First-principles data

Formula  Case  Functional  Remark  Result
amorphous InGaZnO4  O atom (neighbours Ga at 1.85 Å (which has 4 O), Ga at 1.86 Å (3 O), Zn at 1.98 Å (4 O); 2.42 Å from the defect) at an O vacancy (charge +1; the missing O was bonded to 2 Ga and 2 Zn; nearest metals Ga at 1.6 Å, Zn at 1.9 Å, Zn at 2.4 Å, Ga at 2.4 Å and Zn at 3.5 Å)  DFT (r2SCAN)  a learned potential made the glass; this form is never the stable one in HSE06  atomic s spin population ρ_s in the PAW sphere 0.005 electrons; p-orbital spin population in the atom's PAW sphere 0.052 electrons
amorphous In-Ga-Zn oxide (In:Ga:Zn = 1:1:4)  O atom (neighbours Zn at 1.90 Å (which has 4 O), Zn at 1.95 Å (4 O), Zn at 1.97 Å (4 O), Zn at 2.10 Å (4 O); 3.32 Å from the defect) at an O vacancy holding one H (charge 0; as H on metal; the missing O was bonded to 4 Zn; nearest metals Zn at 1.5 Å, Zn at 2.3 Å, Zn at 2.9 Å, Zn at 3.1 Å and Zn at 3.2 Å)  DFT (r2SCAN)  a learned potential made the glass; it may ionize in a larger cell; this form is never the stable one in HSE06  atomic s spin population ρ_s in the PAW sphere 0.005 electrons; p-orbital spin population in the atom's PAW sphere 0.031 electrons
amorphous InGaZnO_x (In/Ga/Zn molar ratio 1/1/2)  Zn atom (neighbours O at 1.90, 1.98, 1.98 and 2.05 Å; nearest metal Zn at 2.93 Å; 2.38 Å from the defect) at interstitial H (charge 0; as H on metal; nearest metals Zn at 1.8 Å, Zn at 2.4 Å, Zn at 2.4 Å, Zn at 2.7 Å and Zn at 3.1 Å)  HSE06 on r²SCAN geometries  a learned potential made the glass; this form is never the stable one in HSE06  atomic s spin population ρ_s in the PAW sphere -0.003 electrons; p-orbital spin population in the atom's PAW sphere -0.003 electrons; atomic d spin population ρ_d within the PAW radius 0.010 electrons
amorphous InGaZnO_x (In/Ga/Zn molar ratio 1/3/2)  H atom (neighbours In at 2.25 Å (which has 4 O); nearest O at 2.32 and 2.63 Å) with the most spin in its sphere at interstitial H (charge 0; as H on metal; nearest metals In at 2.2 Å, Ga at 2.7 Å, Ga at 2.9 Å, Zn at 3.0 Å and Zn at 3.0 Å)  HSE06 on r²SCAN geometries  a learned potential made the glass; this form is never the stable one in HSE06  atomic s spin population ρ_s in the PAW sphere 0.332 electrons
amorphous Ga-Zn-O with Ga:Zn = 1:2  Ga atom (neighbours O at 1.85, 1.86 and 1.90 Å; nearest metal Zn at 2.85 Å; 3.9 Å from the defect) with the most spin in its sphere at an O vacancy holding one H (charge 0; as H on metal; the missing O was bonded to 4 Zn; nearest metals Zn at 1.7 Å, Zn at 2.0 Å, Zn at 2.3 Å, Zn at 2.7 Å and Zn at 3.2 Å)  LAK on r²SCAN geometries  a learned potential made the glass; it may ionize in a larger cell; this form is never the stable one in HSE06  atomic s spin population ρ_s in the PAW sphere 0.146 electrons; p-orbital spin population in the atom's PAW sphere 0.119 electrons; atomic d spin population ρ_d within the PAW radius -0.001 electrons
amorphous Ga-Zn-O with Ga:Zn = 2:1  Zn atom (neighbours O at 1.89, 1.94 and 1.98 Å; nearest metal Ga at 2.80 Å; 1.93 Å from the defect) at an O vacancy (charge +1; the missing O was bonded to 2 Ga and 1 Zn; nearest metals Zn at 1.9 Å, Ga at 2.1 Å, Ga at 2.3 Å, Ga at 3.5 Å and Zn at 3.8 Å)  DFT (r2SCAN)  a learned potential made the glass; this form is never the stable one in HSE06  atomic s spin population ρ_s in the PAW sphere 0.028 electrons; p-orbital spin population in the atom's PAW sphere 0.041 electrons; atomic d spin population ρ_d within the PAW radius 0.020 electrons
amorphous InGaZnO_x (In/Ga/Zn molar ratio 4/2/3)  In atom (neighbours O at 2.05, 2.12, 2.14, 2.18 and 2.53 Å; nearest metal Zn at 3.13 Å; 2.11 Å from the defect) at an O vacancy (charge +1; the missing O was bonded to 1 In, 1 Ga and 1 Zn; nearest metals Ga at 1.7 Å, Zn at 1.9 Å, In at 2.1 Å, In at 3.2 Å and Ga at 3.3 Å)  LAK on r²SCAN geometries  a learned potential made the glass; this form is never the stable one in HSE06  atomic s spin population ρ_s in the PAW sphere -0.001 electrons; p-orbital spin population in the atom's PAW sphere 0.004 electrons; atomic d spin population ρ_d within the PAW radius 0.009 electrons
amorphous In-Zn-O with In:Zn = 1:2  Zn atom (neighbours O at 1.91, 1.92 and 2.10 Å; nearest metal Zn at 2.78 Å; 1.91 Å from the defect) at an O vacancy (charge +1; the missing O was bonded to 1 In and 2 Zn; nearest metals Zn at 1.9 Å, Zn at 1.9 Å, In at 2.1 Å, Zn at 3.3 Å and Zn at 3.4 Å)  LAK on r²SCAN geometries  a learned potential made the glass; this form is never the stable one in HSE06  atomic s spin population ρ_s in the PAW sphere 0.027 electrons; p-orbital spin population in the atom's PAW sphere 0.034 electrons; atomic d spin population ρ_d within the PAW radius 0.005 electrons